According to PBEsol, ordered ZnSe₀.₁S₀.₁Te₀.₈ (#21) has a mass density of 5.613 g/cm3, a ⟨dNN⟩ of 2.552 Å, a unit-cell parameter a of 5.972 Å, a cell length b of 29.62 Å, a c-axis length of 5.972 Å and an average Zn-site bond length (4 nearest neighbors) of 2.581 Å. At the PBEsol+DMFT level, Zr₂TiSi₂ (zirconium titanium silicide) (#127) shows a long-time d-shell moment in the paramagnet (maximum over sites) of 0.399 Bohr magnetons, a largest equal-time local magnetic moment of any d shell of 1.656 Bohr magnetons and a ratio of the quasiparticle effective mass to the band mass of 1.189. According to r2SCAN, AgAuPbO2 (C2/c) has a unit-cell parameter a of 8.510 Å, a cell length b of 9.083 Å, a c-axis length of 6.210 Å, a mass density of 10.09 g/cm3, a ⟨dNN⟩ of 2.102 Å and an angle β between the conventional lattice vectors a and c of 131.7 deg. According to N12, Nb4ZrC4 (I4/m) has a formation energy from the elements of -0.72 eV per atom. At the r2SCAN level, intermetallic Ru₃Ni (#25) (-0.75% biaxial strain in the (001) plane) shows a longest Ni bond length in the first coordination shell of 2.674 Å and a lattice strain Δd/d0 of the (001) planes of 0.617 %. According to HSE06, Cu2B2S3Se (Pc) (-3% uniaxial strain along [100]) has a computed lowest direct bandgap of 2.411 eV and a median ħω of optical transitions of 6.687 eV. At the TASK level, Ag2CaSiS4 (Pmn21) (+3% biaxial strain in the (001) plane) shows a median ħω of optical transitions of 7.573 eV. According to RPA@PBEsol, intermetallic Co₂RhAl (#123) (remark: doubtful: it includes the strain energy of another functional's geometry) has a formation energy from the elements of -0.29 eV per atom.